We ran r²SCAN+rVV10 with HSE06 band edges on Na₂PtO₂(010) (Immm)/BaSnO₃(100) (Pm-3m) and found that its valence band discontinuity ΔE_v (positive if higher in the film) is 2.07 eV and its conduction band discontinuity ΔE_c (positive if higher in the film) is 2.68 eV.